Simulation summary

CuCo5 (space group Cmmm) | PBEsol+DMFT | largest lasting moment of a d shell in the paramagnet 1.259 μB | largest instantaneous moment of a d shell 1.734 μB | mass enhancement of the quasiparticles 3.039
Mn2FeAl3 (space group P4/mmm), -1% biaxial strain in the (001) plane | PBEsol | magnetic moment 0.00 μB per atom
NbRu2Pt (space group P4/mmm) | LDA | density of states within about 0.2 eV of the Fermi level 0.823 states/eV per atom | mean Fermi velocity 4.496 10⁵ m/s
Ge4SSe2Te (space group I-42m, #121) | HSE06 | theoretical band gap 0.00 eV
MgCd2F6 (space group P-31m) | vdW-DF-cx | theoretical smallest direct gap 4.134 eV
BaGe3Te4 (space group Pm, #6), biaxial ε∥ = -0.75%, (100) plane | LDA | hole mass (harmonic mean over directions) 0.336 m_e
Cd8Pb (space group I4/mmm, #139) | r2SCAN | volume 23.0 Å³ per atom
Hf3GeO (space group Cmcm, #63) | PBEsol | reflectance at 589 nm 48.95 % | refractive index at 589 nm 3.140 | refractive index at 193 nm 1.818
Pb3Ge5Se2Te6 (space group Cm, #8) | PBEsol (remark: doubtful: the gap is so narrow that the bands may be inverted) | hole mass (harmonic mean over directions) 0.107 m_e
Cu2MgGeS2Se2 (space group C2, #5) | r2SCAN | volume 20.8 Å³ per atom
Sr4N4ClF (space group C2), on the lattice of Ba4N4ClF | PBEsol | density of states within about 0.2 eV of the Fermi level 0.465 states/eV per atom
La3ScPt4 (space group P4/mmm, #123), at the lattice parameters of Ca3ScPt4 | r2SCAN | shear modulus (Hill average) 27.26 GPa | Young's modulus (Hill average) 77.42 GPa | elastic constant C11 176.5 GPa | elastic constant C12 140.2 GPa | elastic constant C13 153.9 GPa | elastic constant C33 229.7 GPa
Mg2SiGeP2As2 (space group P1, #1), ordered, space group P1, 50% unlike pairs | MS1 | theoretical band gap 1.64 eV
Rb4PtAs2 (space group R-3m, #166), at a pressure of 1.5 GPa | r2SCAN | volume 37.1 Å³ per atom
CuAu-I-type RhMn | PBEsol+SOC | magnetic moment 0.00 μB per atom
PtTeO (space group P4/mmm) | r2SCAN | volume 17.4 Å³ per atom
B13P2 (space group R-3m, #166) | r2SCAN | density 2.497 g/cm³ | mean distance to the nearest neighbour 1.764 Å | lattice constant a 6.072 Å | lattice constant c 12.65 Å | mean distance from the P site to its 4 nearest neighbours 1.863 Å; vs experiment: density 2.75 g/cm³ (X-ray), a = 5.984, c = 11.85 Å
MgZn5Se2Te4 (space group P3m1, #156) | GLLB-SC | electron effective mass 0.14 electron masses
RbZnBi (space group P4/nmm) | PBEsol (remark: without LO-TO splitting) | highest zone-center phonon 151 cm⁻¹
MgTa2B6 (space group P6/mmm, #191) | LDA | density of states within about 0.2 eV of the Fermi level 0.144 states/eV per atom
CuCl2, 2D sheet, uniaxial strain εyy = +2.4%, y in-plane and ⊥ shortest lattice vector | r2SCAN | lattice constant a 3.297 Å | lattice constant b 7.059 Å | mean distance to the nearest neighbour 2.276 Å | height between the outermost atoms 2.704 Å | shortest distance from Cl to its first shell of neighbours 2.276 Å | longest distance from Cl to its first shell of neighbours 2.276 Å
Ga4AlInN6 (space group R3, #146) | PET-OMat-S+D3(BJ) (machine-learned potential) | volume 11.9 Å³ per atom
NaYSSe (space group R3m) | SevenNet-l3i5 (machine-learned potential) | shear modulus (Hill average) 22.28 GPa | Young's modulus (Hill average) 56.50 GPa | elastic constant C11 85.96 GPa | elastic constant C12 27.71 GPa | elastic constant C13 22.18 GPa | elastic constant C33 57.50 GPa
BaMn2F6 (space group P-31m, #162) | mBJ (remark: doubtful) | electron effective mass 7.18 electron masses
CH3Cl (space group Cmc21, #36), at a pressure of 3 GPa | vdW-DF3-opt2 | volume 9.5 Å³ per atom
C2H6N10S2 (space group P-1, #2) | rVV10 | lowest optical phonon at the zone centre (negative if imaginary) 93.03 cm⁻¹
C2N2 (space group Pbca), at 0.5 GPa | HSE06+D3 | lattice constant a 5.994 Å | lattice constant b 7.026 Å | lattice constant c 6.215 Å | density 1.321 g/cm³ | mean distance to the nearest neighbour 1.153 Å | shortest distance from N to its first shell of neighbours 1.153 Å
W3MoS7Te (space group P3m1) | LDA (remark: doubtful: the gap is so narrow that the bands may be inverted) | hole mass (harmonic mean over directions) 1.147 m_e
C10H9N3 (space group P-1, #2), at a pressure of 1.5 GPa | rVV10 | hole mass (harmonic mean over directions) 2.554 m_e
Hf3ZrCN2 (space group R3m, #160) | LDA (remark: doubtful: the cell's symmetry or starting geometry may have kept it from a lower structure) | density of states within about 0.2 eV of the Fermi level 0.550 states/eV per atom
Ti3NbFe (space group C2/m, #12), at a pressure of 6 GPa | MACE-MPA-0 (machine-learned potential) | volume 15.1 Å³ per atom
LaSeBr (space group Pnma) | HSE06 | theoretical band gap 2.28 eV